Q: What does PBEsol give for the band of the O-H stretch of OH bonded to Hf (the 2nd highest in wavenumber of 3 such; one mode per cell) at the reacting site after the step O-HfCl(OH)2* + H2O → O-Hf(OH)3* + HCl (earlier: HfCl4 binds at O-H and loses Cl as HCl, then H2O replaces the grafted group's Cl with OH, releasing HCl (twice)) on OH-terminated α-cristobalite SiO2(101) with 4.9 single Si-OH groups per nm² (slab model with a cell area of 1.6 nm²) (remark: not checked against measurements; the product may have lower forms)?
A: The per-cell infrared absorption intensity for light polarized normal to the surface is 1.0 km/mol.